Computed values

Q: What does the study of doping limits (r²SCAN, against HSE06's band edges) give for ferroelectric LiNbO₃ [R3c]?
A: The p-type dopability limit above the valence band edge is 2.18 eV and the n-type Fermi-level limit below EC is 0.48 eV.

Task: estimate the the study of doping limits (r²SCAN, against HSE06's band edges) result for CsO₂Tl [R3̄m].
Answer: p-type dopability limit above the valence band edge 1.23 eV and n-type Fermi-level limit below EC 0.24 eV